Calculated properties

surface step Ru(CH3)* + O* → Ru(CH2)* + OH* on the (0001) face of ruthenium by rev-vdW-DF2 -> carbon-hydrogen distance in the activated complex (bond being broken) 1.43 Å, H-O separation at the saddle point for the nascent bond 1.25 Å, magnitude of the imaginary vibrational wavenumber at the saddle point, slab kept rigid 1496 cm⁻¹, net adsorbate charge at the transition state from Bader analysis -0.83 e, zero-point vibrational energy correction to the forward reaction barrier -0.14 eV
H-transfer step from adsorbed CCHCHCHCCHO to the Mo(111) surface, CCHCHCHCCHO* → CCCHCHCCHO* + H* by rev-vdW-DF2 -> carbon-hydrogen distance in the activated complex (bond being broken) 1.53 Å, magnitude of the imaginary vibrational wavenumber at the saddle point, slab kept rigid 902 cm⁻¹, net adsorbate charge at the transition state from Bader analysis -2.60 e, zero-point vibrational energy correction to the forward reaction barrier -0.13 eV
cyclo[CCH(O)CH2CH2CCHCHCH](ads) + O(ads) → cyclo[C(O)CCHCHCHCCH2CH2](ads) + OH(ads) on Rh(211) by rev-vdW-DF2 -> carbon-hydrogen distance in the activated complex (bond being broken) 1.33 Å, H-O separation at the saddle point for the nascent bond 1.27 Å, magnitude of the imaginary vibrational wavenumber at the saddle point, slab kept rigid 1369 cm⁻¹, net adsorbate charge at the transition state from Bader analysis -1.32 e, zero-point vibrational energy correction to the forward reaction barrier -0.13 eV
H-transfer step from adsorbed CH3C(CH)(CH3)NH2 to the Ni(111) surface, CH3C(CH)(CH3)NH2* → CH3C(C)(CH3)NH2* + H* by rev-vdW-DF2 -> carbon-hydrogen distance in the activated complex (bond being broken) 1.72 Å, magnitude of the imaginary vibrational wavenumber at the saddle point, slab kept rigid 672 cm⁻¹, net adsorbate charge at the transition state from Bader analysis -0.31 e, zero-point vibrational energy correction to the forward reaction barrier -0.11 eV
C–H bond scission in adsorbed ethylcyclopentadienyl to give cyclo[C(CHCH3)CHCHCHCH]* + H* on Ir(211) by rev-vdW-DF2 (remark: the barrier may be too low, as DFT didn't follow the whole path) -> carbon-hydrogen distance in the activated complex (bond being broken) 1.72 Å, magnitude of the imaginary vibrational wavenumber at the saddle point, slab kept rigid 175 cm⁻¹, net adsorbate charge at the transition state from Bader analysis -0.04 e, zero-point vibrational energy correction to the forward reaction barrier -0.15 eV